Calculated properties

We ran r2SCAN on r2SCAN+rVV10 geometries on a surface Ru atom (bonded to 3 H and 9 Ru, and to Si of the adsorbate; 0.2 Å above the adsorbate-free surface's top heavy atom) beside intact adsorbed SiCl2 on H/Ru(0001) (1 ML, fcc hollow) (coverage 0.99 per nm²) (remark: a bond of the surface opens) and found that its Q_Bader of Ru (ground state) is 0.10 e and its Bader atomic charge q(Ru) in the core-hole final state, hole charge counted is -0.20 e.